Within HSE06 hybrid DFT, a C dangling bond with three Si back bonds near the interface of SiO₂ on 4H-SiC{0001} polar faces (0.8 Å into the 4H-SiC from interface 2, the C face, (000-1), of 4H-SiC against SiO2, total charge 0, reaction: C-H + H2O → C-OH + H2) (remark: one path at one site in one model; an end point may not be fully relaxed; the reactants have a lower arrangement; not checked against measurements) is found to have an energy of the reaction's starting structure, taking the isolated uncharged passivated site plus H₂O in vacuum as zero of 0.14 eV.
a near-interface Si dangling bond with three O back-bonds at SiO₂/Si-strained Si₀.₇₅Ge₀.₂₅(001) (3.6 Å into the amorphous SiO2 from interface 2, total charge 0, reaction: Si-Cl + H2O → Si-OH + HCl) was studied in HISS (remark: one path at one site in one model; the reactants have a lower arrangement; not checked against measurements), where its energy of the reaction's starting structure, taking the isolated uncharged passivated site plus H₂O in vacuum as zero equals 0.02 eV.
•Si≡(Ge,O,Si) dangling bond near the interface of the HfO₂/SiO₂/Si₀.₇₅Ge₀.₂₅(001) stack with the Si₀.₇₅Ge₀.₂₅ strained to Si (0.6 Å into the Si0.75Ge0.25 from interface 1, the upper (001) face of Si0.75Ge0.25 against SiO2, total charge 0, reaction: Si-F + H2O → Si-OH + HF) was studied in r2SCAN meta-GGA (remark: one path at one site in one model; not checked against measurements), where its energy of the reaction's starting structure, taking the isolated uncharged passivated site plus H₂O in vacuum as zero equals -1.64 eV and its product-state energy referenced to the isolated neutral passivated defect and gaseous H₂O equals 0.23 eV.
Within HSE06 hybrid DFT, a Si dangling bond (backed by three Si, a model of the Pb1 centre) near the interface of Si(001)/SiO₂ system (0.6 Å into the Si from interface 2, total charge 0, reaction: Si-H + H2O → Si-OH + H2) (remark: one path at one site in one model; not checked against measurements) is found to have an energy of the reaction's starting structure, taking the isolated uncharged passivated site plus H₂O in vacuum as zero of 0.19 eV and an energy of the transition state with respect to a lone neutral passivated site and a free H₂O molecule of 1.68 eV.